First-principles data

Within r²SCAN, La3Ni2 (R-3c, rhombohedral) is found to have a La 5d PDOS at EF (states/eV/La atom) of 0.76, a La 4f PDOS at EF (states/eV/La atom) of 0.079 and a Ni 3d PDOS at EF (states/eV/Ni atom) of 0.19.

Within r²SCAN, YMg2Zn (F-43m) is found to have an Y 4d PDOS at EF (states/eV/Y atom) of 0.88 and a Zn 3d PDOS at EF (states/eV/Zn atom) of 0.011.

Within r2SCAN+rVV10, Sn4AsSeS2 (P2/m) is found to have a Sn 5s PDOS at EF (states/eV/Sn atom) of 0.15, a Sn 5p PDOS at EF (states/eV/Sn atom) of 0.16, an As 4s PDOS at EF (states/eV/As atom) of 0.023, an As 4p PDOS at EF (states/eV/As atom) of 0.41, a Se 4p PDOS at EF (states/eV/Se atom) of 0.16 and a S 3p PDOS at EF (states/eV/S atom) of 0.25.

Al3La2Li (R-3m, rhombohedral) was studied in r²SCAN, where its La 5d PDOS at EF (states/eV/La atom) equals 0.70, its La 4f PDOS at EF (states/eV/La atom) equals 0.088 and its Al 3p PDOS at EF (states/eV/Al atom) equals 0.34.

Within r²SCAN, ZrNb2Si (Cmcm) is found to have a Zr 4d PDOS at EF (states/eV/Zr atom) of 0.74, a Nb 4d PDOS at EF (states/eV/Nb atom) of 0.91 and a Si 3p PDOS at EF (states/eV/Si atom) of 0.19.

Within r²SCAN, YSc4Ni5 (P4/mmm) is found to have an Y 4d PDOS at EF (states/eV/Y atom) of 0.52, a Sc 3d PDOS at EF (states/eV/Sc atom) of 0.49 and a Ni 3d PDOS at EF (states/eV/Ni atom) of 0.37.

Ir4Nb3W (Pmmm, orthorhombic) was studied in r²SCAN, where its Nb 4d PDOS at EF (states/eV/Nb atom) equals 0.86, its W 5d PDOS at EF (states/eV/W atom) equals 0.65 and its Ir 5d PDOS at EF (states/eV/Ir atom) equals 0.40.

Cr3PbS5 (C2/m, monoclinic) was studied in r²SCAN, where its Pb 6s PDOS at EF (states/eV/Pb atom) equals 0.027, its Pb 6p PDOS at EF (states/eV/Pb atom) equals 0.34, its Cr 3d PDOS at EF (states/eV/Cr atom) equals 0.39 and its S 3p PDOS at EF (states/eV/S atom) equals 0.068.

MgGa7 (Fm-3m) was studied in r²SCAN, where its Ga 4s PDOS at EF (states/eV/Ga atom) equals 0.13 and its Ga 4p PDOS at EF (states/eV/Ga atom) equals 0.27.

Within r²SCAN, Co5IrTi6 (Immm, orthorhombic) is found to have a Ti 3d PDOS at EF (states/eV/Ti atom) of 0.84, a Co 3d PDOS at EF (states/eV/Co atom) of 0.21 and an Ir 5d PDOS at EF (states/eV/Ir atom) of 0.12.

Within r²SCAN, C2N2OY6 (C2/m, monoclinic) is found to have an Y 4d PDOS at EF (states/eV/Y atom) of 0.34, a C 2p PDOS at EF (states/eV/C atom) of 0.18, an O 2p PDOS at EF (states/eV/O atom) of 0.021 and a N 2p PDOS at EF (states/eV/N atom) of 0.026.

Au4Bi3Pd2 (C2/m, monoclinic) was studied in r²SCAN, where its Pd 4d PDOS at EF (states/eV/Pd atom) equals 0.20, its Au 5d PDOS at EF (states/eV/Au atom) equals 0.071, its Bi 6s PDOS at EF (states/eV/Bi atom) equals 0.032 and its Bi 6p PDOS at EF (states/eV/Bi atom) equals 0.50.

Within r2SCAN+rVV10, CrGeTe3Tl (P2_1/m, monoclinic) is found to have a Tl 6s PDOS at EF (states/eV/Tl atom) of 0.007, a Tl 6p PDOS at EF (states/eV/Tl atom) of 0.041, a Cr 3d PDOS at EF (states/eV/Cr atom) of 0.077, a Ge 4s PDOS at EF (states/eV/Ge atom) of 0.018, a Ge 4p PDOS at EF (states/eV/Ge atom) of 0.020 and a Te 5s PDOS at EF (states/eV/Te atom) of 0.004.

Within r2SCAN+rVV10, AsGe2S2 (C2/m, monoclinic) is found to have a Ge 4s PDOS at EF (states/eV/Ge atom) of 0.098, a Ge 4p PDOS at EF (states/eV/Ge atom) of 0.096, an As 4s PDOS at EF (states/eV/As atom) of 0.006, an As 4p PDOS at EF (states/eV/As atom) of 0.079 and a S 3p PDOS at EF (states/eV/S atom) of 0.19.

Within r²SCAN, Mo4ReV5 (P4/mmm, tetragonal) is found to have a V 3d PDOS at EF (states/eV/V atom) of 0.48, a Mo 4d PDOS at EF (states/eV/Mo atom) of 0.40 and a Re 5d PDOS at EF (states/eV/Re atom) of 0.24.

CuIr2Rh9 (P4/mmm, tetragonal) was studied in r²SCAN, where its Rh 4d PDOS at EF (states/eV/Rh atom) equals 1.12, its Ir 5d PDOS at EF (states/eV/Ir atom) equals 1.13 and its Cu 3d PDOS at EF (states/eV/Cu atom) equals 0.51.

CoRh14Pt (Amm2) was studied in r²SCAN, where its Co 3d PDOS at EF (states/eV/Co atom) equals 1.13, its Rh 4d PDOS at EF (states/eV/Rh atom) equals 1.30 and its Pt 5d PDOS at EF (states/eV/Pt atom) equals 0.78.

Within r²SCAN, Ag4F8Na3 (C2/m, monoclinic) is found to have an Ag 4d PDOS at EF (states/eV/Ag atom) of 1.21 and a F 2p PDOS at EF (states/eV/F atom) of 0.33.

Al2La3O7 (I4/mmm, tetragonal) was studied in r²SCAN, where its La 5d PDOS at EF (states/eV/La atom) equals 0.44, its La 4f PDOS at EF (states/eV/La atom) equals 0.22, its Al 3p PDOS at EF (states/eV/Al atom) equals 0.002 and its O 2p PDOS at EF (states/eV/O atom) equals 0.032.

Within r²SCAN, In3Nb2Ti4 (C2/m, monoclinic) is found to have a Ti 3d PDOS at EF (states/eV/Ti atom) of 0.83, a Nb 4d PDOS at EF (states/eV/Nb atom) of 0.90, an In 5s PDOS at EF (states/eV/In atom) of 0.015 and an In 5p PDOS at EF (states/eV/In atom) of 0.16.

Y5Ru4Ga (P4/mmm) was studied in r²SCAN, where its Y 4d PDOS at EF (states/eV/Y atom) equals 0.41, its Ru 4d PDOS at EF (states/eV/Ru atom) equals 0.50, its Ga 4s PDOS at EF (states/eV/Ga atom) equals 0.024 and its Ga 4p PDOS at EF (states/eV/Ga atom) equals 0.53.

Al2GaPt4Y (R-3m, rhombohedral) was studied in r²SCAN, where its Y 4d PDOS at EF (states/eV/Y atom) equals 0.32, its Pt 5d PDOS at EF (states/eV/Pt atom) equals 0.11, its Ga 4s PDOS at EF (states/eV/Ga atom) equals 0.028, its Ga 4p PDOS at EF (states/eV/Ga atom) equals 0.17 and its Al 3p PDOS at EF (states/eV/Al atom) equals 0.18.

Within r²SCAN, Ga3MgPt4Y2 (P-4m2, tetragonal) is found to have an Y 4d PDOS at EF (states/eV/Y atom) of 0.64, a Pt 5d PDOS at EF (states/eV/Pt atom) of 0.19, a Ga 4s PDOS at EF (states/eV/Ga atom) of 0.048 and a Ga 4p PDOS at EF (states/eV/Ga atom) of 0.40.

IrLaZn11 (C2/m, monoclinic) was studied in r²SCAN, where its La 5d PDOS at EF (states/eV/La atom) equals 0.88, its La 4f PDOS at EF (states/eV/La atom) equals 0.082, its Ir 5d PDOS at EF (states/eV/Ir atom) equals 0.53 and its Zn 3d PDOS at EF (states/eV/Zn atom) equals 0.008.